First-principles data

HSE06 gives a two-dimensional structure of germanium telluride an EA of 4.37 eV.